Computed values

reaction Al(CH3)2Cl* → Al(CH3)2* + Cl* on Al/Ni-terminated NiAl(110) precovered with 3.7 (Cp) per nm², 1.64 nm² cell | optB88-vdW//rev-vdW-DF2 (remark: the same calculation in rev-vdW-DF2 missed its lab check on clean surfaces' barriers; only an estimate, as no saddle converged; it binds differently on the clean surface; the clean surface's cell may differ in width) | energy of the transition state less that on the clean surface, both relative to the gas 1.03 eV
distorted cubic TaN(100) without adsorbates, Ta atom (bonded to 5 N, and to N of the surface) of intact adsorbed Ta(NMe2)5, coverage 0.65 per nm² | r²SCAN ΔSCF on r²SCAN+rVV10 geometries (remark: its lab check passed, but had no case like this; the thin slab distorts; the surface is metastable, as it has a lower form; partly dissociated, with a bond stretched by over 18%; the slab is probably too thin, so it may be 0.4 eV off; its calibration, in a metal, may not carry over; less sure for a transition metal in a compound) | core-level Ta 4f7/2 binding energy (from the Fermi level, calibrated to one measured line) 24.56 eV
gas-phase dissociative electron attachment e⁻ + Co(acac)(C4H6) → Co(C4H6) + acac⁻, acac: acetylacetonato, ligand: butadiene | r²SCAN-D4//ωB97X-D3(BJ) (remark: not checked against measurements; a ground state's spin is unsure) | thermochemical threshold energy at 0 K 1.79 eV
Cu2Al3 (P-3m1), free-standing 0.62 nm diameter [10-10] nanowire, 15 atoms per repeat, as Al9Cu6, 300 K, current along the wire | PBEsol on rescaled r²SCAN geometries (remark: not checked against measurements; run without spin, though it may be magnetic) | ballistic conductance (Fermi level shifted by -0.2 eV) 2.85 G₀ | ballistic conductance (Fermi level shifted by -0.1 eV) 2.92 G₀ | ballistic conductance (Fermi level shifted by +0.1 eV) 2.23 G₀ | ballistic conductance (Fermi level shifted by +0.2 eV) 1.92 G₀
H-terminated Ge(110) (one H per top Ge atom) with 6.6 H per nm² replaced by Br, removal of one surface atom as GeBr4(g), 1.36 nm² cell | RPBE//r²SCAN+rVV10 (remark: not checked against measurements; an upper bound) | removal energy (at the easiest site found, with any ligands taken from the surface) 0.44 eV
Ni(dmap)2 adsorbed on Ni/Si-terminated NiSi(111) precovered with 3.9 I per nm², 1.54 nm² cell, dmap: 1-dimethylamino-2-propoxide | optB88-vdW//rev-vdW-DF2 (remark: the same calculation in rev-vdW-DF2 missed its lab check on clean surfaces) | adsorption energy (negative if bound) -4.10 eV
amorphous In-Zn-O with In:Zn = 1:1, Zn atom (bonded to 4 O; 3.45 Å from the defect) at interstitial H (charge -1; as a hydroxyl; nearest metals In at 2.2 Å, Zn at 2.3 Å, Zn at 2.3 Å, Zn at 2.5 Å and Zn at 2.8 Å) | LAK on r²SCAN geometries (remark: such values missed their lab check; a learned potential made the glass; it may ionize in a larger cell; metals trap two of the electrons, and in HSE06 such forms are almost never as stable as charge +1) | quadrupole coupling C_Q of ⁶⁷Zn 20.7 MHz
PtAl (#198), anti-site disordering, long-range order parameter 0.00, where 1 is ordered and 0 random | r²SCAN on PBEsol geometries (remark: the lattice partly rebuilt itself on relaxing; a cell changed shape, which a film might not allow; not fully relaxed) | density of states at the Fermi level 0.30 states/(eV atom) | energy above the perfect crystal 0.272 eV/atom
aqueous-phase Si–N bond breaking by H3PO4 in silicon nitride modeled by the SiF3-NHSiH3 cluster, 1 further explicit water, etchant at 1 mol/L, associative path | ωB97M-V/SMD//B3LYP-D4 (remark: this method missed its lab check; the change with temperature is unreliable; ωB97M-V's Si-N barriers are far below those from measured etch rates) | Gibbs energy barrier at 80 °C (largest rise from the reactants or any minimum reached first) 49.8 kJ/mol | log10 of the Eyring rate per bond in s⁻¹ (80 °C, 1 mol/L of etchant) 5.5 | Gibbs energy barrier at 160 °C (largest rise from the reactants or any minimum reached first) 53.4 kJ/mol | log10 of the Eyring rate per bond in s⁻¹ (160 °C, 1 mol/L of etchant) 6.5
Ge–H bond oxidation in Ge(GeH3)F2-H (germanium cluster model) by aqueous peracetic acid (PAA), 3 further explicit waters, etchant at 1 mol/L, multistep oxidation | ωB97M-V/SMD//B3LYP-D4 (remark: this method missed its lab check; probably too high, as this functional overestimates saddles with a long O-O bond; ωB97M-V's barriers for Ge and SiGe are far above those from measured etch rates) | Gibbs energy barrier at 25 °C (largest rise from the reactants or any minimum reached first) 126.8 kJ/mol | log10 of the Eyring rate per bond in s⁻¹ (25 °C, 1 mol/L of etchant) -9.4 | log10 of the second-order Eyring rate constant per bond in L mol⁻¹ s⁻¹ (25 °C, dilute limit) -9.4
reaction Al(Me-amd)Cl* → AlCl* + Me-amd* on Al-terminated Ni2Al3(10-11), Me-amd: N,N'-dimethylacetamidinate | harmonic transition-state theory on rev-vdW-DF2 (remark: this method missed its lab check on barriers) | log10 of the forward rate constant in s⁻¹ (200 °C) 5.4 | log10 of the forward rate constant in s⁻¹ (300 °C) 6.9 | log10 of the forward rate constant in s⁻¹ (400 °C) 8.0 | log10 of the backward rate constant in s⁻¹ (300 °C, per site at unit coverages) 6.0
initially bare Rh(111), after adsorbing 8.0 F per nm², removal of one surface atom as RhF3(g), 0.75 nm² cell | r²SCAN+rVV10 (remark: not checked against measurements; an upper bound; r2SCAN+rVV10's magnetism here may be an artefact) | removal energy (at the easiest site found, with any ligands taken from the surface) 5.12 eV
ZrO2(-111) (monoclinic, hydroxylated, bridging OH at 4.5 nm⁻²), Hf atom (bonded to 6 C and 2 Cl, and to 2 O of the surface) of intact adsorbed HfCp2Cl2, coverage 0.75 per nm² | HSE06 ΔSCF on r²SCAN+rVV10 geometries (remark: not checked against measurements; partly dissociated, with a bond stretched by over 18%; at best metastable, as a reacted form is lower; a bond of the surface opens; less sure for a transition metal in a compound) | core-level Hf 4f7/2 binding-energy shift (relative to Hf bonded to 2 Cl and 10 C in gaseous HfCp2Cl2) -0.90 eV
the reaction SiCl2I* → SiCl2* + I* on Sc/Si-terminated ScSi(010) (axes c < a < b) | harmonic transition-state theory on r²SCAN+rVV10//rev-vdW-DF2 (remark: the same calculation in rev-vdW-DF2 missed its lab check on barriers; further bonds break past the saddle) | log10 of the forward rate constant in s⁻¹ (200 °C) 11.0 | log10 of the forward rate constant in s⁻¹ (300 °C) 11.2 | log10 of the forward rate constant in s⁻¹ (400 °C) 11.4 | log10 of the backward rate constant in s⁻¹ (300 °C, per site at unit coverages) 0.1
the aqueous cleavage of the Si-C bond of SiF3-C6H5 (a cluster model of a low-k film, as made or after a plasma) by HF2⁻, 3 further explicit waters, etchant at 1 mol/L, associative path | r²SCAN-D4/SMD//B3LYP-D4 (remark: this method missed its lab check) | Gibbs energy barrier at 25 °C (largest rise from the reactants or any minimum reached first) 68.6 kJ/mol | log10 of the Eyring rate per bond in s⁻¹ (25 °C, 1 mol/L of etchant) 0.8
single Bi adatom at a close-packed step of fcc Co(100) | RPBE | energy at the step's foot relative to the terrace -0.262 eV